tetragonal hafnium telluride HfTe (space group P4/nmm), scheme: MBD-FI, parts: layers
functional: HSE06 without dispersion (on r2SCAN+rVV10's structures)
exfoliation energy per unit area from dispersion-uncorrected HSE06: 9.3 meV Å⁻²

alpha-Sb₂Te₃, scheme: MBD-FI, parts: layers
functional: HSE06 without dispersion (on r2SCAN+D4's structures)
exfoliation energy per unit area from dispersion-uncorrected HSE06: 1.7 meV Å⁻²

trigonal V₇CH₃Se₁₄ (space group P3), scheme: MBD-FI, parts: layers
functional: HSE06 without dispersion (on r2SCAN+rVV10's structures)
exfoliation energy per unit area from dispersion-uncorrected HSE06: -2.9 meV Å⁻²

rhombohedral barium nitride Ba₂N (space group R3̄m), scheme: MBD-FI, parts: layers
functional: HSE06 without dispersion (on r2SCAN+rVV10's structures)
exfoliation energy per unit area from dispersion-uncorrected HSE06: 42.9 meV Å⁻²

hexagonal I2 Te1 Zr2 (space group P6₃/mmc), scheme: MBD-FI, parts: layers
functional: the tool for HSE06 with many-body dispersion
exfoliation energy per unit area from dispersion-uncorrected HSE06: -1.8 meV Å⁻²

MnSi2O6 (space group P-1), scheme: MBD-FI, parts: layers
functional: HSE06 without dispersion (on r2SCAN+U+rVV10's structures)
exfoliation energy per unit area from dispersion-uncorrected HSE06: -3.1 meV Å⁻²

1T-HfTe₂, scheme: MBD-FI, parts: layers
functional: HSE06 without dispersion (on r2SCAN+D4's structures)
exfoliation energy per unit area from dispersion-uncorrected HSE06: 1.0 meV Å⁻²